{"compound": "LaOS", "space_group": "I4/mmm, tetragonal", "method": "r²SCAN shifted to the HSE06 gap", "n(E ⊥ c) at 589 nm": 2.18, "n (E ∥ c, λ = 589 nm)": 2.36}
{"compound": "V₄InSnC₂", "space_group": "P6̄m2, hexagonal", "method": "r2SCAN", "remark": "metallic, and in good metals electrons carry most of the heat", "bulk-to-shear modulus ratio": 1.55, "speed of sound (longitudinal) [km s⁻¹]": 6.17, "shear sound velocity [km s⁻¹]": 3.63, "average elastic wave velocity vm [km s⁻¹]": 4.02, "characteristic Debye temperature Θ [K]": 505, "κ_min [W m-1 K-1]": 1.3}
{"compound": "Sc5Si3", "space_group": "I4/mcm", "method": "r2SCAN", "electron population outside the atomic regions per formula unit": 0.17}
{"compound": "C11H13CuN5O4", "space_group": "P-1", "method": "r²SCAN+rVV10", "mean Bader charge on copper atoms [e]": 1.20, "mean Bader charge on carbon atoms [e]": 0.78, "mean Bader charge on oxygen atoms [e]": -1.22, "mean Bader charge on nitrogen atoms [e]": -1.32, "mean Bader charge on hydrogen atoms [e]": 0.13}